Computed values

Ge$_{2}$Te$_{3}$ (P$\bar{3}$1m) | r²SCAN+SOC | theoretical E$_{g}$: 0.00 eV
HfFePd$_{6}$ (P4/mmm), neutral antisite palladium on the hafnium sublattice (Pd$_{Hf}$), 32-atom cell, from the pure elements | TM (remark: doubtful: it includes the strain energy of another functional's geometry) | formation energy: 3.39 eV